First-principles data

- B–Sb pair (neutral atoms, isolated), energy: CM frame, scattering: classical, potential: repulsive part, state: lowest found: scalar-relativistic MP2 (remark: not checked against measurements) cross section for momentum transfer at an energy of 100 eV 2.65 Å², cross section for momentum transfer at an energy of 300 eV 1.49 Å², cross section for momentum transfer at an energy of 1000 eV 0.695 Å², cross section for momentum transfer at an energy of 3000 eV 0.294 Å²
- amorphous Si3N4 surface with 4.3 NH2 nm⁻² and 4.3 NH nm⁻², (cyclopentadienyl)trimethoxohafnium adsorbed, in-plane cell area 1.16 nm², pressure of the gas 10 Pa: transition-state theory on ωB97M-V//r2SCAN+rVV10 (remark: not checked against measurements; one patch of a glass that a learned potential made; the slab has a lower form) log10 θ_eq of the intact molecule at 250 °C, neglecting reactions -5.7
- splitting of adsorbed H2 into 2 adsorbed hydrogen atoms on the molybdenum (321) surface carrying 5.4 SiCl species per square nanometer, simulation cell of 1.11 nm² in the surface plane: rev-vdW-DF2 (remark: not checked against measurements; an adsorbed state may be short-lived; it may split as it lands; the layer is metastable) Δ_rE for separately adsorbed species -0.82 eV
- HfO2(-111) (monoclinic, hydroxylated, 2.3 terminal OH nm⁻² + 2.3 bridging OH nm⁻²), surface Hf atom (bonded to 6 O, and to N of the adsorbate; 1.7 Å below the adsorbate-free surface's top heavy atom; one of 2 alike) beside intact adsorbed Zr(NMe2)4, adsorption density 0.76 nm⁻²: HSE06 ΔSCF on r2SCAN+rVV10 geometries (remark: its lab check passed, but had no case like this; at best metastable, as a reacted form is lower; less sure for a transition metal in a compound) Hf 4f7/2 core-level shift with respect to the substrate line -0.04 eV
- Ru (0001), bare, reaction Ru(chd)(CO)3 → Ru(chd)(CO)2* + CO* (Ru(chd)(CO)3 = tricarbonyl(1,3-cyclohexadiene)ruthenium) at a full inhibitor layer of bis(dimethylamino)dimethylsilane (bound by SiMe2(NMe2)2 → SiC6H17N2* + ½ H2; 1.9 per nm²), less one molecule per cell,, lateral cell area: 1.57 nm²: r2SCAN+rVV10 (remark: not checked against measurements) ΔE, separated reactants → adsorbed products -4.01 eV
- Ge(100)-(2×1), with one H on each dimer atom, reaction Ge-H* + MoO2Cl2 → Ge-MoO2Cl* + HCl (ligand exchange on a hydrogen-ended surface), 1.28 nm² cell: transition-state theory on rev-vdW-DF2//r2SCAN+rVV10 (remark: not checked against measurements) log10 of the rate coefficient in s⁻¹ for crossing the barrier out of the adsorbed state at 300 °C 4.2, log10 of the rate coefficient in s⁻¹ for crossing the barrier out of the adsorbed state at 400 °C 5.5
- α-quartz germanium oxide (space group P3121, No. 152), O-site N, charge 0, spin 1/2, about C1 symmetry, nucleus: O with 2 Ge at 1.74 to 1.75 Å, 2.98 Å from the atom with the most spin: DD-PBE0 on HSE06 geometries isotropic ¹⁷O HFCC -0.78 MHz, ¹⁷O anisotropic hfi parameter (A∥ − a)/2 -3.04 MHz, nuclear quadrupole coupling constant of ¹⁷O -7.63 MHz, spin density integrated over the atom's Voronoi cell 0.015 electrons
- amorphous InGaZnO4 with a low mass density of 5.53 g cm⁻³, Ga atom (neighbours O at 1.84, 1.86, 1.90 and 1.92 Å; nearest metal In at 3.04 Å; 5.0 Å from the defect) at an O vacancy (charge +1; the missing O was bonded to 1 In, 1 Ga and 1 Zn; nearest metals In at 2.3 Å, Zn at 2.3 Å, Ga at 2.6 Å, Zn at 3.2 Å and Zn at 3.4 Å): r²SCAN (remark: not checked against measurements; a learned potential made the glass; it may ionize in a larger cell; this method's Ga and In couplings were 30 to 70% too small in two measured radicals; the isotropic part lacks core polarization) isotropic ⁶⁹Ga hyperfine interaction A_iso 78.0 MHz, smallest-magnitude principal component of the ⁶⁹Ga HFC tensor 76.2 MHz, intermediate-magnitude principal value of the ⁶⁹Ga hyperfine tensor 76.5 MHz, largest-magnitude principal value of the ⁶⁹Ga hyperfine tensor 81.2 MHz
- gaseous SiF3(NHMe), name: trifluoro(methylamino)silane: r2SCAN-D4//ωB97X-D3(BJ) (remark: not checked against measurements; the ion is at best metastable) VDE (anion) 1.79 eV
- an antiparallel bilayer of GaSe-type AlS on H-MoTe2 sliding from AbA BaaB to AbA CbbC stacking, sites lettered from the bottom, anions in capitals, strained to a common lattice: LDA (remark: not checked against measurements; the LDA lacks long-range dispersion) interlayer binding energy (in AbA BaaB stacking) 10.40 meV/Å²
- the reaction NiCp2* → Ni(cyclo[CCHCHCHCH])(Cp)* + H* on Ni-terminated δ-Ni2Si(100) (axes b < a < c): optB88-vdW//rev-vdW-DF2 (remark: this method puts whole depositions too far uphill) Δ_rE for separately adsorbed species -2.10 eV
- C–Ir pair (neutral atoms, isolated), lowest electronic state found, unrestricted calculation: scalar-relativistic r2SCAN N↑ − N↓ at 0.5 Å separation 1, N↑ − N↓ at 0.6 Å separation 1, N↑ − N↓ at 0.7 Å separation 1, N↑ − N↓ at 0.8 Å separation 1, N↑ − N↓ at 0.9 Å separation 1, N↑ − N↓ at 1 Å separation 1